At the r2SCAN+rVV10 level, LiAg2AuBr6 (P1) shows a formation energy from the elements of -0.55 eV/atom. According to r2SCAN, Y4P2SeS (P2/m) has a formation energy from the elements of -2.09 eV/atom. According to r2SCAN+rVV10, Ag2PoSe3 (C2/c) has a formation energy from the elements of -0.12 eV/atom. According to r2SCAN, RbNpNbO6 (Imma) has a formation energy from the elements of -2.85 eV/atom.